monoclinic HfO2 [P21/c], Al on Hf's site next to Al on Hf's site, charge -1, spin 1/2, about C1 symmetry, nucleus: Hf with 7 O at 2.09 to 2.24 Å, 3.38 Å from the atom with the most spin by HSE06 (remark: this charge is never the stable one) => net spin on the atom (in its Voronoi cell) -0.003 electrons, net d spin on the atom (in its PAW sphere) -0.002 electrons